{"formula": "Zr2Cu3In2", "sg": "R-3m", "xc": "PBEsol", "remark": "without LO-TO splitting", "top zone-centre optical mode [cm-1]": 205}
{"formula": "In₂AlSb₃", "sg": "Cm", "xc": "PBEsol", "formation energy [eV atom⁻¹]": -0.1}
{"formula": "Pb₄MgSe₂Te₃", "sg": "R3m", "xc": "r2SCAN", "formation energy [eV atom⁻¹]": -0.7}
{"formula": "In2GaAlSb2P2", "sg": "P1", "xc": "PBEsol", "empirically estimated Vickers hardness [GPa]": 4.751, "longitudinal wave speed c_L in a polycrystal [km s⁻¹]": 4.553, "transverse sound velocity v_t of the polycrystalline aggregate [km s⁻¹]": 2.530, "Debye characteristic temperature from elastic data [K]": 280.7}